formula  space group  theory  bulk modulus K [GPa]
barium tantalum oxide Ba4Ta7O15  No. 123  DFT-r2SCAN  203
thallium yttrium manganese oxide TlY8Mn7O24  No. 2  r²SCAN+U  167
Al8O7Cl8  P-1  r²SCAN+rVV10  51
ScAu2In  Fm-3m  DFT-r2SCAN  117
LiAgHgGeSe4  No. 82  r²SCAN+rVV10  45
langbeinite-type Rb2Mg2(SO4)3  -  DFT-r2SCAN  61
Gd5IrSb4  I4/m  r²SCAN+rVV10  69
yttrium copper tantalum oxide Y7Cu16TaO32  No. 5  r²SCAN+U  180
MgBe10C4N2  No. 115  DFT-r2SCAN  191
YICl2  No. 63  r²SCAN+rVV10  26
BaSrTe2  R-3m  r²SCAN+rVV10  34
Zn3BePoTe3  No. 160  r²SCAN+rVV10  52
ordered Sr0.5Ca0.5I2  No. 13  r²SCAN+rVV10  21
Ge3TeSe2  No. 62  DFT-r2SCAN  21
LiC6H4O3N·H2O  P21/c  r²SCAN+D4  24
YNiSn  Pnma  DFT-r2SCAN  97
RbLaSi2Te2O12  No. 149  r²SCAN+rVV10  95
calcium bismuth oxide Ca2Bi2O7  No. 15  DFT-r2SCAN  118
Y-Pd-Sn compound Y2PdSn6  No. 65  DFT-r2SCAN  68
YPd5Hg2  I4/mmm  DFT-r2SCAN  131
KGd(CO3)2  R-3  DFT-r2SCAN  41
Cs2S8O25  No. 2  r²SCAN+rVV10  14
Zr-W-Zn compound ZrW3Zn  No. 129  DFT-r2SCAN  188
ordered Ta0.5Nb0.5C  No. 166  DFT-r2SCAN  325
LiMn2Si2Te6  No. 163  DFT-r2SCAN  41
calcium titanium oxide Ca3Ti2O7  No. 36  DFT-r2SCAN  156
Zr-Sn compound Zr2Sn  No. 62  DFT-r2SCAN  106
BaCd2WN4  I-42m  DFT-r2SCAN  99
LiSm2SbO6  No. 14  DFT-r2SCAN  118
thallium ruthenium oxide Tl2Ru2O7  No. 227  DFT-r2SCAN  174
CsAlSi3As4  No. 3  DFT-r2SCAN  34
manganese cobalt iridium boride Mn2Co8Ir10B  No. 166  DFT-r2SCAN  254